Calculated properties

compound, system, functional, remark, energy change on moving the solute from a substitutional site in bulk Cu to the most stable segregation site [eV]
Au impurity at the Σ5 (310)[001] symmetric tilt grain boundary in face-centered cubic Cu, one solute atom per 0.81 nm², RPBE, the same calculation in r2SCAN missed its lab check, -0.52
"In at the Cu/β-Si3N4 coincidence phase boundary, (111) plane of Cu against (0001) plane of β-Si3N4", "one solute atom per 0.50 nm², matched at 9:1 surface cells, rotated by 0°, Si3N4 strained by -0.3% and -0.3%", DFT-PBEsol, "not checked against measurements; an idealized interface, with no sites tried inside the Si3N4", -0.43